Simulation summary

[r2SCAN meta-GGA] Rh2Ge in Fm-3m: imaginary part of the interband dielectric function at 3 eV = 6.6, imaginary part of the interband dielectric function at 5 eV = 8.8
[r2SCAN meta-GGA] NiPd2Cu in R-3m: NN Ni–Pd separation = 2.59 angstrom, NN Pd–Cu separation = 2.63 angstrom
[r2SCAN+U] Rb5Fe3O6 in I-42d: ΔHf = -1.56 eV/atom
[r2SCAN meta-GGA] Pd2IrO6 in Pnnm: average net Bader charge per Pd atom = 1.51 e, average net Bader charge per Ir atom = 2.01 e, average net Bader charge per O atom = -0.84 e
[r2SCAN+rVV10] C12H10Hg in P2_1/c: electron effective mass at 17° from the normal to the bc plane = 1.0 m₀, electron effective mass at 17° from the c axis = 1.4 m₀, electron m* (∥ b) = 2.5 m₀
[r2SCAN+rVV10] Cs2HgSb4S8 in P-1: mean Cs Bader volume = 38.5 Å3, mean Hg Bader volume = 24.1 Å3, mean Sb Bader volume = 24.9 Å3, mean S Bader volume = 31.2 Å3
[r2SCAN meta-GGA] La6MnSn2S14 in P3: average net Bader charge per La atom = 1.96 e, average net Bader charge per Mn atom = 1.23 e, average net Bader charge per Sn atom = 1.60 e, average net Bader charge per S atom = -1.15 e
[r2SCAN meta-GGA] CePdP in P6_3/mmc: solar absorptance of an opaque sample = 55 %, T_lum (film thickness 10 nm) = 27 %, width of the photon-energy range with hyperbolic dispersion = 0.00 eV, avg. Im ε_inter for λ from 800 to 2500 nm = 6.7